First-principles data

Crystal  Symmetry  Case  Theory  Remark  Vacuum work function [eV]
(010) orthorhombic TiRuSi surface  Pnma, No. 62  3.9 Å thick film  r²SCAN  -  4.34
(11-20) hexagonal ordered Sc<sub>2</sub>In<sub>0.5</sub>Ga<sub>0.5</sub>N surface  P-6m2, No. 187  4.8 Å thick film  LDA  -  3.37
(11-20) rhombohedral Cu<sub>3</sub>Al<sub>4</sub> surface  R3m, No. 160  4.1 Å thick film  PBEsol  doubtful: the cells may differ in a second way, such as a distortion that only some of them made, so their differences needn't come from the stated change  4.49
(110) cubic RhNiCuGa surface  F-43m, No. 216  4.1 Å thick film  r²SCAN  -  4.86
(001) monoclinic AgCuO<sub>2</sub> surface  P2<sub>1</sub>/c, No. 14  4.8 Å thick film  LDA  -  6.09
(110) cubic Ca<sub>2</sub>PtPd surface  Fm-3m, No. 225  4.9 Å thick film  optB88-vdW  -  3.13
(11-20) hexagonal ScCuIn surface  P6<sub>3</sub>/mmc, No. 194  4.5 Å thick film  r²SCAN  -  4.17
(10-10) trigonal V<sub>2</sub>Ru surface  P-3m1, No. 164  10.9 Å thick film  r²SCAN  -  4.19
(001) orthorhombic LaZnAl surface  Pnma, No. 62  11.2 Å thick film  r²SCAN  -  2.83
(11-20) hexagonal Mn<sub>4</sub>ZnGaC<sub>2</sub> surface  P-6m2, No. 187  5.7 Å thick film  HSE06  doubtful  4.05
monoclinic TiMoSe<sub>4</sub>  C2/m, No. 12  two-dimensional (2D) nanosheet, layer number N = 1  MS1  -  5.73
(110) cubic TiPdNiGa surface  F-43m, No. 216  8.5 Å thick film  vdW-DF-cx  -  4.38
(100) tetragonal Sr<sub>2</sub>Ti<sub>2</sub>As<sub>2</sub>OF<sub>2</sub> surface  I4/mmm, No. 139  6.0 Å thick film  PBEsol  -  3.16
CaYS2  P4/mmm  (110) surface, 5.5 Å film  LDA  doubtful  2.60
K2BF6  Cm  (010) surface, 5.2 Å film  r2SCAN+rVV10  -  6.99
Ca3Mg2Zn2  -  (100) film, about 11 Å thick (on the ordered crystal's own axes), with Cd for the outermost Mg  HISS  -  3.26
molybdenum dichloride dioxide (MoO<sub>2</sub>Cl<sub>2</sub>)  -  nitrogen on the oxygen site (N<sub>O</sub>) (site 2 of 2) in a sheet, x_N = 25%  HLE16  doubtful  9.33
CuO2Br  R-3m  (11-20) surface, 7.9 Å film  HSE06  doubtful  6.34
(100) tetragonal YNiP<sub>2</sub> surface  I-4m2, No. 119  5.7 Å thick film  r²SCAN  -  3.87
(110) orthorhombic AuCu<sub>2</sub>Zn surface  Pmmm, No. 47  17.4 Å thick film  r²SCAN  -  4.92
Mg2Ga2Al3  C2/m  (001) surface, 13.3 Å film  LDA  -  4.30
(110) orthorhombic Y<sub>3</sub>RhPd<sub>2</sub>InSn<sub>2</sub> surface  Amm2, No. 38  5.3 Å thick film  PBEsol  -  3.60
(11-20) hexagonal YNbN<sub>2</sub> surface  P6<sub>3</sub>/mmc, No. 194  7.9 Å thick film  LDA  -  2.68
MgInAl  P4/nmm  (100) surface, 9.3 Å film  LDA  -  4.10